r2SCAN+rVV10 predicts that tetragonal Cu$_{2}$WTe$_{4}$ (copper tungsten telluride) [P$\bar{4}$2m, tetragonal] has a formation energy of -0.04 eV/atom.

r2SCAN predicts that a random solid solution of SrHf$_{0.25}$Ru$_{0.75}$O$_{3}$ [I4/mcm, tetragonal] (remark: The cell didn't keep the structure that is given, since the atoms of one kind of site moved 0.23 Å together, so its values are those of a distorted form) has a formation energy of -2.45 eV/atom.

r2SCAN+rVV10 predicts that orthorhombic GaAlSe$_{3}$ (gallium aluminum selenide) [Cmc2$_{1}$, orthorhombic] has a formation energy of -0.83 eV/atom.

r2SCAN+rVV10 predicts that a random solid solution of MoS$_{0.743}$Se$_{1.257}$ [R3m, rhombohedral] has a formation energy of -0.84 eV/atom.